compound & system & method & remark & intrinsic-atomic-orbital (IAO) charge of Si (ground state) [e] \\
\hline
nitrided SiO2 film on the Si(001) substrate & Si atom (bonded to 4 O at 1.60 to 1.63 Å; bonded to the added O; 2.2 Å into the amorphous SiO2 from the interface) at an N dangling bond (backed by two Si) with O in place of the N (charge 0; 1.9 Å into the amorphous SiO2 from the interface) in a stack & HSE06 hybrid DFT & one small model of the interface & 1.83 \\